When K5AgSe3 (P-62m) is calculated with GGA-PBEsol, the lowest optical phonon frequency at Γ (imaginary shown as negative) is 25.33 cm-1.

When ScPd4AuZn2 (R-3m) is calculated with GGA-PBE, the lowest optical phonon frequency at Γ (imaginary shown as negative) is 59.21 cm-1.

When NiW2 (Fm-3m) is calculated with PET-OMat-S (machine-learned potential), the lowest optical phonon frequency at Γ (imaginary shown as negative) is 127.5 cm-1.

When CuPt-ordered InGaP2 (R3m) is calculated with GFN1-xTB (tight binding), the lowest optical phonon frequency at Γ (imaginary shown as negative) is 53.63 cm-1.

When ordered InP0.25Sb0.75 (P-4m2) is calculated with GGA-PBEsol, the lowest optical phonon frequency at Γ (imaginary shown as negative) is 35.62 cm-1.

We ran PET-MAD-S 1.6 (machine-learned potential) on GeSc2Se2Te2 (I-4m2) and found that its lowest optical phonon frequency at Γ (imaginary shown as negative) is -83.09 cm-1.

When Si (Ia-3) (+1.5% biaxial strain in the (001) plane) is calculated with SCC-DFTB (tight binding), the lowest optical phonon frequency at Γ (imaginary shown as negative) is 172.2 cm-1.

We ran LAK on wurtzite AlAs (fixed GaAs cell) and found that its lowest optical phonon frequency at Γ (imaginary shown as negative) is 85.95 cm-1.

When a sheet of ZnIn2S4 (-1.2% in-plane biaxial strain) is calculated with GGA-PBE, the lowest optical phonon frequency at Γ (imaginary shown as negative) is 19.52 cm-1.

When Na2O (Pn-3m) (on the lattice of Ag2O) is calculated with r²SCAN, the lowest optical phonon frequency at Γ (imaginary shown as negative) is -132.2 cm-1.

When Li2AgSb (Cmcm) is calculated with GGA-PBE, the lowest optical phonon frequency at Γ (imaginary shown as negative) is 29.23 cm-1.

When Nb3WO8 (Cmmm) is calculated with SevenNet-0 (machine-learned potential) (remark: doubtful: it relaxed to a cell whose proportions differ from the given one's by over 8%), the lowest optical phonon frequency at Γ (imaginary shown as negative) is 74.16 cm-1.

We ran GGA-PBEsol on Na2CO3 (C2/m) (ε_[001] = +3%, uniaxial) and found that its lowest optical phonon frequency at Γ (imaginary shown as negative) is -73.04 cm-1, its orientationally averaged electronic relative permittivity εr,∞ is 2.361 and its directionally averaged long-wavelength refractive index is 1.536. Experimentally, unstrained Na2CO3 (C2/m) has a refractive index of 1.535 (powder).

When RbAgBr2 (P-3m1) is calculated with PET-OMat-S (machine-learned potential), the lowest optical phonon frequency at Γ (imaginary shown as negative) is 39.78 cm-1.

When CuAu-I ordered In0.5Ga0.5As (ε_[110] = -1.5%, uniaxial) is calculated with PET-MAD-S 1.6 (machine-learned potential), the lowest optical phonon frequency at Γ (imaginary shown as negative) is 64.74 cm-1.

We ran PET-OMAD-S (machine-learned potential) on Sn5C7Si4 (P3m1) and found that its lowest optical phonon frequency at Γ (imaginary shown as negative) is -39.30 cm-1.